[DFT-HSE06] diamond (carbon), C_i-B_C associate, charge 0, spin 1/2, about Cs symmetry, nucleus: C with 3 C at 1.53 to 1.55 Å and 1 B at 1.57 Å, 2.29 Å from the atom with the most spin, mean of 2 alike: isotropic ¹³C hyperfine coupling constant = 34.0 MHz, ¹³C anisotropic hyperfine parameter b (A∥ = a + 2b) = 3.88 MHz, local spin population from Voronoi analysis = 0.033 electrons, N_s↑ − N_s↓ in the atom's PAW sphere = 0.004 electrons, N_p↑ − N_p↓ in the atom's PAW sphere = 0.018 electrons
[r2SCAN on HSE06 geometries] 4H-SiC (space group P63mc), Mg on Si's site next to O on C's site, 4H polytype, charge +1, spin 1/2, on the hexagonal site of C and the quasi-cubic site of Si, about C1 symmetry, nucleus: C with 4 Si at 1.88 to 1.90 Å, 2.89 Å from the atom with the most spin, the lower in isotropic coupling's size of 2 such (remark: in a test radical the isotropic part was over 25% off the all-electron value): isotropic ¹³C hyperfine coupling constant = 15.7 MHz, ¹³C anisotropic hyperfine parameter b (A∥ = a + 2b) = 6.68 MHz